Calculated properties

## C in place of Si close to the boundary between the SiO2 film and the 4H-SiC(1-100) substrate, 2.7 Å from interface 1 in a-SiO2, coordinated by 4 O
HISS results
remark: one site in one model; one charge is only metastable; the same calculation in HSE06 missed its lab check
position of the 0/-2 charge transition level relative to the valence-band maximum of 4H-SiC: 3.84 eV